Relaxed structures from a DFT study of Ru on Si's site at the 90° Shockley partial in Si (Fd-3m)

They can include metastable forms and reference structures, such as a clean host or a free molecule. Learned potentials proposed many of the starting structures, and made any amorphous part.

The defect in the dipole's cell (RuSi575, charge +2), relaxed in r2SCAN with forces of up to 0.14 eV/Å left:
576
Lattice="18.8602 -18.9094 0.0129 21.0645 18.9094 -0.0214 0 0 15.3992" pbc="T T T"
Si 19.633 -16.151 0.035
Si 21.826 -15.357 0.029
Si 15.068 -12.982 0.025
Si 21.727 -12.999 0.016
Si 17.29 -12.197 0.023
Si 23.915 -12.18 0.009
Si 10.55 -9.857 0.022
Si 17.258 -9.83 0.013
Si 19.483 -9.052 0.006
Si 19.514 -6.689 0.001
Si 8.258 -5.885 0.017
Si 15.069 -5.891 0.003
Si 8.182 -3.513 0.006
Si 15.17 -3.526 -0.001
Si 3.672 -2.763 0.035
Si 17.752 -0.403 0.001
Si 20.274 2.75 -0.008
Si 34.007 2.75 0.035
Si 7.341 2.785 0.005
Si 13.751 2.891 0.011
Si 15.96 3.606 -0.002
Si 36.225 3.562 0.021
Si 29.382 5.802 0.031
Si 16.018 5.944 0.004
Si 22.628 5.9 -0.005
Si 18.228 6.714 -0.003
Si 24.874 6.669 -0.003
Si 31.616 6.654 0.013
Si 24.898 9.039 0.004
Si 18.244 9.065 0.01
Si 13.84 9.836 0.019
Si 27.133 9.821 0.018
Si 20.454 9.85 0.003
Si 20.413 12.21 0.013
Si 27.103 12.199 0.01
Si 15.985 12.989 0.027
Si 22.626 12.991 0.008
Si 22.522 15.353 0.015
Si 18.06 16.154 0.035
Si 34.743 -3.568 0.06
Si 3.339 -0.403 0.098
Si 36.579 -0.4 0.069
Si 1.074 0.395 0.057
Si 7.629 0.422 0.082
Si 34.31 0.39 0.1
Si 29.384 3.39 0.056
Si 13.802 12.173 0.052
Si 30.43 -2.698 0.175
Si 13.355 0.61 0.256
Ru 29.912 -0.464 0.437
Si 11.14 0.612 1.254
Si 27.797 -0.592 1.647
Si 11.719 -3.425 1.808
Si 23.355 0.382 1.819
Si 10.582 2.862 1.758
Si 18.416 -12.984 1.947
Si 25.021 -12.965 1.921
Si 20.625 -12.203 1.939
Si 13.907 -9.831 1.937
Si 20.587 -9.846 1.93
Si 27.182 -9.826 1.897
Si 22.795 -9.059 1.926
Si 29.404 -9.103 1.917
Si 9.433 -9.038 1.95
Si 16.142 -9.043 1.941
Si 29.391 -6.785 1.914
Si 16.172 -6.671 1.939
Si 22.817 -6.709 1.917
Si 9.434 -6.635 1.937
Si 18.417 -5.899 1.928
Si 25.03 -5.948 1.903
Si 11.686 -5.822 1.873
Si 25.111 -3.603 1.895
Si 18.525 -3.534 1.928
Si 27.325 -2.891 1.872
Si 14.057 -2.7 1.903
Si 20.777 -2.748 1.908
Si 21.075 -0.397 1.891
Si 16.754 0.402 1.948
Si 23.647 2.734 1.895
Si 4.073 2.757 1.944
Si 16.975 2.757 1.927
Si 19.202 3.546 1.919
Si 25.945 3.473 1.884
Si 6.229 3.601 1.909
Si 12.717 3.726 1.915
Si 19.302 5.905 1.923
Si 26.006 5.854 1.906
Si 32.763 5.869 1.94
Si 12.736 6.033 1.924
Si 14.949 6.745 1.927
Si 21.528 6.694 1.919
Si 8.343 6.76 1.858
Si 28.274 9.02 1.94
Si 14.946 9.076 1.94
Si 21.557 9.058 1.929
Si 23.783 9.839 1.927
Si 17.146 9.859 1.932
Si 17.1 12.207 1.942
Si 23.752 12.208 1.934
Si 19.298 12.996 1.938
Si 25.977 13.003 1.935
Si 19.188 15.351 1.945
Si 21.383 16.145 1.938
Si 21.067 18.505 1.948
Si 16.318 -16.132 1.965
Si 18.524 -15.343 1.96
Si 13.927 -12.212 1.953
Si 31.566 -5.957 1.989
Si 31.502 -3.616 2.041
Si 4.827 -3.539 1.962
Si 33.656 -2.779 1.998
Si 7.053 -2.711 1.964
Si 14.535 -0.373 2.003
Si 33.235 -0.447 2.041
Si 4.472 0.408 2.017
Si 37.697 0.416 1.956
Si 30.585 2.595 1.993
Si 32.818 3.487 1.957
Si 28.266 6.616 1.956
Si 6.785 -0.345 2.115
Si 30.879 0.215 2.358
Si 11.235 -0.344 3.463
Si 26.721 0.315 3.581
Si 24.434 -0.413 3.724
Si 9.473 3.675 3.694
Si 23.886 -9.855 3.849
Si 26.088 -9.078 3.829
Si 19.523 -6.689 3.849
Si 26.09 -6.75 3.833
Si 12.792 -6.624 3.829
Si 28.307 -6.048 3.837
Si 21.747 -5.901 3.84
Si 28.326 -3.742 3.817
Si 21.86 -3.541 3.83
Si 24.091 -2.759 3.81
Si 10.656 -2.649 3.756
Si 20.011 0.396 3.843
Si 27.061 2.659 3.811
Si 13.69 2.78 3.821
Si 20.287 2.751 3.838
Si 22.541 3.534 3.819
Si 15.906 3.555 3.846
Si 22.639 5.901 3.836
Si 9.45 6 3.76
Si 18.209 6.692 3.846
Si 24.888 6.672 3.827
Si 11.645 6.767 3.845
Si 11.636 9.086 3.849
Si 24.915 9.053 3.844
Si 19.642 -16.143 3.887
Si 21.834 -15.347 3.88
Si 15.081 -12.98 3.876
Si 21.729 -12.993 3.866
Si 17.301 -12.196 3.873
Si 23.925 -12.201 3.856
Si 10.55 -9.86 3.873
Si 17.267 -9.831 3.863
Si 19.49 -9.052 3.856
Si 12.778 -9.022 3.854
Si 15.054 -5.865 3.861
Si 8.32 -5.804 3.871
Si 34.778 -3.576 3.897
Si 15.129 -3.489 3.864
Si 8.306 -3.389 3.862
Si 3.648 -2.769 3.879
Si 17.423 -2.739 3.853
Si 3.324 -0.408 3.889
Si 17.736 -0.389 3.907
Si 36.663 -0.396 3.883
Si 1.09 0.404 3.877
Si 13.435 0.423 3.896
Si 34.421 0.406 3.869
Si 34.031 2.755 3.877
Si 7.296 2.887 3.86
Si 29.404 3.35 3.915
Si 36.245 3.567 3.871
Si 29.391 5.776 3.887
Si 15.994 5.909 3.851
Si 31.621 6.649 3.866
Si 18.233 9.047 3.852
Si 13.847 9.841 3.864
Si 20.444 9.839 3.854
Si 27.153 9.854 3.854
Si 13.819 12.172 3.885
Si 20.405 12.199 3.861
Si 27.145 12.248 3.854
Si 16.004 12.985 3.871
Si 22.616 12.983 3.858
Si 22.506 15.343 3.861
Si 18.092 16.152 3.873
Si 30.469 -2.898 4.027
Si 7.696 0.596 4.132
Si 30.051 -0.633 4.512
Si 9.903 0.599 5.127
Si 27.784 -0.595 5.432
Si 10.448 2.843 5.627
Si 25.113 -3.592 5.742
Si 11.707 -3.432 5.741
Si 27.328 -2.873 5.72
Si 21.117 -0.399 5.739
Si 23.38 0.389 5.677
Si 23.638 2.743 5.741
Si 25.92 3.496 5.719
Si 12.663 3.578 5.748
Si 8.358 6.74 5.71
Si 16.316 -16.137 5.824
Si 18.523 -15.347 5.816
Si 18.418 -12.985 5.802
Si 25.02 -12.95 5.795
Si 13.945 -12.194 5.798
Si 20.627 -12.203 5.794
Si 13.915 -9.82 5.778
Si 20.589 -9.843 5.784
Si 27.192 -9.836 5.751
Si 22.798 -9.055 5.772
Si 29.4 -9.071 5.783
Si 9.429 -9.042 5.795
Si 16.15 -9.041 5.785
Si 16.18 -6.673 5.776
Si 22.823 -6.704 5.767
Si 29.397 -6.749 5.786
Si 9.431 -6.643 5.792
Si 31.604 -6.003 5.843
Si 18.424 -5.9 5.771
Si 25.035 -5.934 5.754
Si 11.678 -5.828 5.767
Si 4.808 -3.554 5.795
Si 18.537 -3.539 5.765
Si 33.704 -2.78 5.824
Si 7.021 -2.711 5.78
Si 14.018 -2.694 5.812
Si 20.788 -2.748 5.752
Si 33.481 -0.41 5.822
Si 4.305 0.402 5.846
Si 16.599 0.41 5.83
Si 37.746 0.415 5.802
Si 4.075 2.769 5.795
Si 16.962 2.754 5.774
Si 19.198 3.54 5.759
Si 32.873 3.524 5.815
Si 6.238 3.622 5.804
Si 12.705 5.923 5.755
Si 19.3 5.903 5.769
Si 25.995 5.87 5.75
Si 32.789 5.896 5.791
Si 28.25 6.639 5.779
Si 14.915 6.703 5.773
Si 21.53 6.685 5.762
Si 14.93 9.046 5.786
Si 28.266 9.034 5.777
Si 21.555 9.05 5.775
Si 17.139 9.828 5.777
Si 23.782 9.828 5.771
Si 17.105 12.175 5.782
Si 23.746 12.197 5.779
Si 19.299 12.988 5.789
Si 25.968 12.989 5.778
Si 19.199 15.346 5.796
Si 21.395 16.144 5.793
Si 21.126 18.513 5.8
Si 31.58 -3.685 5.904
Si 6.517 -0.377 5.896
Si 14.275 -0.334 5.939
Si 30.661 2.663 5.88
Si 31.291 0.365 6.199
Si 9.807 -0.378 7.315
Si 26.794 0.333 7.446
Si 10.404 -2.684 7.6
Si 24.475 -0.408 7.581
Si 27.041 2.69 7.632
Si 9.467 3.667 7.586
Si 9.441 5.989 7.637
Si 19.643 -16.147 7.744
Si 21.834 -15.35 7.734
Si 15.072 -12.985 7.73
Si 21.736 -12.99 7.719
Si 17.293 -12.196 7.727
Si 23.924 -12.165 7.711
Si 10.548 -9.856 7.723
Si 17.26 -9.829 7.715
Si 23.897 -9.821 7.701
Si 12.783 -9.045 7.703
Si 19.486 -9.049 7.708
Si 26.105 -9.042 7.673
Si 12.812 -6.661 7.677
Si 19.518 -6.685 7.702
Si 26.126 -6.701 7.68
Si 8.255 -5.884 7.716
Si 15.068 -5.891 7.702
Si 21.746 -5.899 7.69
Si 28.338 -5.934 7.699
Si 28.384 -3.587 7.692
Si 34.796 -3.627 7.722
Si 8.178 -3.512 7.707
Si 15.17 -3.525 7.697
Si 21.859 -3.537 7.682
Si 3.67 -2.764 7.74
Si 17.444 -2.751 7.688
Si 24.096 -2.75 7.662
Si 17.765 -0.402 7.689
Si 36.729 -0.405 7.737
Si 20.014 0.396 7.651
Si 34.526 0.382 7.73
Si 34.023 2.718 7.748
Si 7.339 2.784 7.706
Si 20.28 2.75 7.683
Si 13.752 2.89 7.708
Si 29.343 3.44 7.716
Si 22.533 3.533 7.669
Si 15.959 3.611 7.696
Si 36.232 3.559 7.733
Si 29.368 5.833 7.707
Si 22.63 5.896 7.687
Si 16.017 5.95 7.702
Si 11.648 6.732 7.675
Si 18.229 6.716 7.696
Si 24.877 6.662 7.681
Si 31.611 6.654 7.708
Si 24.898 9.035 7.696
Si 11.642 9.053 7.68
Si 18.242 9.066 7.708
Si 13.849 9.818 7.721
Si 20.455 9.848 7.704
Si 27.132 9.818 7.705
Si 20.411 12.207 7.715
Si 27.101 12.197 7.705
Si 16.015 12.946 7.71
Si 22.625 12.989 7.711
Si 22.519 15.351 7.721
Si 18.097 16.138 7.725
Si 3.344 -0.403 7.814
Si 1.084 0.398 7.788
Si 7.623 0.421 7.785
Si 13.824 12.148 7.755
Si 30.595 -2.858 7.855
Si 13.355 0.609 7.954
Si 31.154 -0.62 8.356
Si 11.141 0.61 8.951
Si 11.719 -3.424 9.506
Si 33.313 -0.602 9.465
Si 27.591 -0.428 9.499
Si 23.336 0.389 9.513
Si 10.583 2.86 9.457
Si 18.416 -12.987 9.649
Si 25.022 -12.966 9.622
Si 13.893 -12.248 9.65
Si 20.626 -12.2 9.641
Si 13.889 -9.856 9.635
Si 20.592 -9.841 9.63
Si 27.183 -9.829 9.595
Si 16.128 -9.059 9.64
Si 29.402 -9.106 9.612
Si 9.429 -9.036 9.647
Si 22.801 -9.046 9.625
Si 29.392 -6.787 9.611
Si 16.163 -6.682 9.637
Si 22.829 -6.692 9.616
Si 9.433 -6.633 9.636
Si 18.409 -5.904 9.626
Si 25.044 -5.914 9.602
Si 11.685 -5.821 9.572
Si 25.135 -3.56 9.594
Si 18.52 -3.538 9.624
Si 27.349 -2.788 9.61
Si 14.058 -2.699 9.601
Si 20.771 -2.75 9.603
Si 21.063 -0.397 9.583
Si 16.763 0.403 9.638
Si 23.633 2.739 9.592
Si 4.075 2.756 9.648
Si 16.979 2.759 9.623
Si 32.729 3.395 9.648
Si 19.208 3.547 9.615
Si 25.922 3.487 9.58
Si 6.231 3.6 9.61
Si 12.72 3.722 9.613
Si 32.719 5.81 9.632
Si 19.304 5.907 9.623
Si 25.995 5.865 9.604
Si 12.739 6.027 9.621
Si 28.251 6.636 9.643
Si 14.952 6.743 9.632
Si 21.532 6.69 9.616
Si 8.343 6.758 9.556
Si 28.266 9.032 9.633
Si 21.557 9.055 9.63
Si 23.785 9.834 9.625
Si 17.149 9.854 9.639
Si 23.751 12.203 9.636
Si 19.298 12.992 9.646
Si 25.976 12.997 9.636
Si 21.378 16.142 9.65
Si 16.317 -16.143 9.675
Si 18.522 -15.346 9.666
Si 31.586 -6.025 9.714
Si 4.824 -3.543 9.666
Si 33.733 -2.892 9.667
Si 7.05 -2.712 9.667
Si 14.541 -0.373 9.697
Si 4.468 0.407 9.732
Si 37.676 0.403 9.702
Si 30.38 2.663 9.704
Si 14.948 9.073 9.651
Si 17.102 12.2 9.654
Si 19.183 15.345 9.657
Si 21.056 18.501 9.68
Si 31.566 -3.707 9.781
Si 6.782 -0.347 9.822
Si 29.77 0.365 9.916
Si 11.241 -0.344 11.161
Si 26.516 0.368 11.405
Si 9.475 3.672 11.393
Si 23.883 -9.857 11.546
Si 26.084 -9.081 11.525
Si 26.083 -6.753 11.526
Si 19.513 -6.699 11.546
Si 12.79 -6.628 11.526
Si 28.298 -6.053 11.527
Si 21.736 -5.908 11.537
Si 28.317 -3.746 11.514
Si 21.843 -3.55 11.526
Si 24.067 -2.765 11.512
Si 10.658 -2.649 11.455
Si 24.3 -0.409 11.48
Si 34.152 0.331 11.525
Si 20.003 0.397 11.542
Si 26.988 2.698 11.542
Si 13.694 2.78 11.52
Si 20.286 2.751 11.54
Si 22.54 3.535 11.525
Si 15.911 3.553 11.546
Si 22.639 5.901 11.539
Si 9.45 5.996 11.458
Si 18.212 6.694 11.549
Si 24.887 6.674 11.535
Si 11.646 6.758 11.54
Si 11.637 9.074 11.542
Si 24.914 9.053 11.547
Si 19.64 -16.148 11.591
Si 21.831 -15.35 11.582
Si 15.053 -13.01 11.571
Si 21.727 -12.996 11.566
Si 17.279 -12.215 11.57
Si 23.923 -12.203 11.555
Si 10.545 -9.864 11.568
Si 17.254 -9.848 11.56
Si 19.479 -9.062 11.553
Si 12.773 -9.026 11.551
Si 15.051 -5.867 11.56
Si 8.32 -5.805 11.57
Si 34.767 -3.597 11.635
Si 15.128 -3.49 11.562
Si 8.307 -3.391 11.561
Si 3.644 -2.773 11.584
Si 17.421 -2.74 11.55
Si 3.31 -0.412 11.603
Si 17.732 -0.389 11.604
Si 36.496 -0.415 11.577
Si 1.068 0.397 11.605
Si 13.442 0.423 11.593
Si 33.965 2.707 11.559
Si 7.299 2.884 11.56
Si 29.309 3.445 11.643
Si 36.196 3.531 11.561
Si 29.353 5.835 11.598
Si 15.997 5.907 11.554
Si 31.604 6.643 11.56
Si 18.232 9.05 11.562
Si 13.846 9.828 11.583
Si 20.444 9.838 11.557
Si 27.154 9.851 11.559
Si 13.814 12.157 11.625
Si 20.402 12.199 11.57
Si 27.146 12.245 11.556
Si 15.996 12.969 11.591
Si 22.614 12.981 11.562
Si 22.5 15.341 11.57
Si 18.069 16.154 11.587
Si 30.447 -2.875 11.696
Si 7.704 0.594 11.832
Si 29.897 -0.612 12.068
Si 9.911 0.6 12.825
Si 27.701 -0.643 13.139
Si 10.451 2.844 13.327
Si 27.186 -9.844 13.446
Si 25.014 -5.957 13.448
Si 25.076 -3.62 13.44
Si 11.71 -3.433 13.439
Si 27.285 -2.925 13.419
Si 23.307 0.397 13.427
Si 12.665 3.579 13.448
Si 8.355 6.734 13.406
Si 16.287 -16.149 13.512
Si 18.501 -15.36 13.509
Si 18.404 -12.998 13.497
Si 25.018 -12.955 13.493
Si 13.929 -12.206 13.493
Si 20.615 -12.214 13.49
Si 20.578 -9.855 13.481
Si 13.908 -9.828 13.475
Si 22.786 -9.07 13.469
Si 29.398 -9.093 13.472
Si 9.43 -9.044 13.495
Si 16.143 -9.047 13.482
Si 29.384 -6.779 13.469
Si 16.175 -6.679 13.474
Si 22.805 -6.721 13.463
Si 9.432 -6.644 13.491
Si 18.419 -5.906 13.47
Si 11.679 -5.829 13.465
Si 4.812 -3.556 13.495
Si 18.529 -3.545 13.464
Si 20.778 -2.753 13.455
Si 33.635 -2.775 13.548
Si 7.024 -2.712 13.479
Si 14.019 -2.694 13.512
Si 21.069 -0.401 13.461
Si 4.315 0.401 13.542
Si 16.6 0.408 13.532
Si 37.608 0.391 13.505
Si 23.621 2.747 13.462
Si 30.598 2.68 13.538
Si 4.077 2.766 13.493
Si 16.964 2.752 13.475
Si 19.199 3.538 13.462
Si 25.901 3.512 13.466
Si 32.834 3.51 13.499
Si 6.238 3.619 13.502
Si 12.706 5.923 13.456
Si 19.301 5.901 13.472
Si 25.988 5.882 13.471
Si 32.769 5.884 13.484
Si 28.243 6.649 13.515
Si 14.917 6.698 13.478
Si 21.53 6.685 13.466
Si 14.931 9.04 13.499
Si 21.557 9.049 13.477
Si 28.264 9.039 13.492
Si 17.134 9.837 13.489
Si 23.784 9.828 13.474
Si 17.094 12.188 13.509
Si 23.748 12.196 13.48
Si 19.288 12.996 13.495
Si 25.971 12.987 13.48
Si 19.179 15.357 13.509
Si 21.378 16.146 13.498
Si 21.041 18.507 13.503
Si 31.561 -5.96 13.556
Si 31.483 -3.624 13.636
Si 6.525 -0.378 13.593
Si 33.251 -0.439 13.592
Si 14.276 -0.334 13.64
Si 30.98 0.35 13.849
Si 9.813 -0.378 15.013
Si 26.797 0.297 15.153
Si 10.407 -2.684 15.299
Si 24.461 -0.422 15.285
Si 27.066 2.662 15.347
Si 9.469 3.669 15.285
Si 9.441 5.991 15.336
Si 23.881 -9.841 15.398
Si 26.087 -9.073 15.37
Si 12.785 -9.044 15.402
Si 12.813 -6.661 15.376
Si 26.091 -6.743 15.374
Si 28.305 -6.023 15.384
Si 21.741 -5.906 15.39
Si 28.348 -3.708 15.357
Si 21.85 -3.544 15.383
Si 17.444 -2.753 15.392
Si 24.083 -2.765 15.366
Si 19.994 0.397 15.374
Si 22.526 3.538 15.386
Si 11.647 6.734 15.375
Si 11.639 9.056 15.38
